InGa3AsSb3 in Pmm2 was studied in r2SCANh, where its calculated band gap equals 0.6 eV.

Within HSE06+D3(BJ), monoclinic C4HClN2S2 in P21/c, monoclinic (at 1.5 GPa) is found to have a calculated band gap of 2.3 eV.

tetragonal Y2OsPt3Si4 in P-4m2, tetragonal (+2.4% biaxial strain in the (001) plane) was studied in HISS+SOC, where its calculated band gap equals 0.0 eV.

Within r²SCAN, tetragonal Cd5S4Se in I4/m, tetragonal (-1% uniaxial strain along [001]) is found to have a calculated band gap of 0.5 eV.

Within HSE06, cubic Cr2AgSe4 in Fd-3m, cubic (spins parallel) is found to have a calculated band gap of 0.0 eV.

Within PBEsol+DMFT, hexagonal Sr3MnN3 in P63/m, hexagonal (+0.5% biaxial strain in the (0001) plane) is found to have a calculated band gap of 0.0 eV.

Within r²SCAN, orthorhombic Pt5Ti2Al7 in Cmmm, orthorhombic (on the lattice of Pt5Cu2Al7) is found to have a calculated band gap of 0.0 eV.

Within GGA-PBEsol, orthorhombic TeO2 in Ima2, orthorhombic is found to have a calculated band gap of 2.5 eV. Experimentally, TeO2 (P41212) has an optical gap of 3.5 eV.